First-principles data

HSE06//r2SCAN+rVV10 predicts that the removal of one surface atom as SiS(g) on silicon (100) surface, initially bare with p(2×2) buckled dimers, with 3.4 × 10¹⁴ S atoms/cm² adsorbed (A = 1.18 nm² per surface cell) (remark: not checked against measurements; a rebuilt layer, which a real surface needn't reach; an upper bound) has a removal energy of the most easily removed site found, with surface species providing any ligands of 3.93 eV.
RPBE//r2SCAN+rVV10 gives the removal of one surface atom as GeO(g) on Ge(111) whose top Ge atoms each carry one Cl, after 14.4 O per nm² have adsorbed (A = 1.25 nm² per surface cell) (remark: not checked against measurements; a rebuilt layer, which a real surface needn't reach; an upper bound) a removal energy of the most easily removed site found, with surface species providing any ligands of 3.19 eV.
rev-vdW-DF2//r2SCAN+rVV10 predicts that the removal of one surface atom as LaCl3(g) on Cl-substituted hexagonal La2O3(0001), initially bare, with 5.8 O per nm² each swapped for 2 Cl (A = 1.20 nm² per surface cell) (remark: not checked against measurements; a rebuilt layer, which a real surface needn't reach; an upper bound) has a removal energy of the most easily removed site found, with surface species providing any ligands of 5.83 eV.
HSE06//r2SCAN+rVV10 gives the removal of one surface atom as GaBr3(g) on pristine GaAs(110) after adsorption of 2.2 HBr/nm² (A = 1.35 nm² per surface cell) (remark: not checked against measurements; an upper bound) a removal energy of the most easily removed site found, with surface species providing any ligands of 2.67 eV.
r2SCAN+rVV10 gives the removal of one surface atom as H2O(g) on rearranged model of F-containing a-Al2O3 with HF adsorbed at an areal density of 5.4 nm⁻² (A = 1.11 nm² per surface cell) (remark: not checked against measurements; a rebuilt layer, which a real surface needn't reach; an upper bound; one patch of a glass that a learned potential made) a removal energy of the most easily removed site found, with surface species providing any ligands of 1.29 eV.
rev-vdW-DF2//r2SCAN+rVV10 predicts that the removal of one surface atom as GeH(g) on Si0.5Ge0.5(100) with the buckled-dimer p(2×2) reconstruction, originally bare, with an adsorbed HF density of 6.5 nm⁻² (A = 1.23 nm² per surface cell) (remark: not checked against measurements; a rebuilt layer, which a real surface needn't reach; an upper bound; one random arrangement of the alloy) has a removal energy of the most easily removed site found, with surface species providing any ligands of 4.51 eV.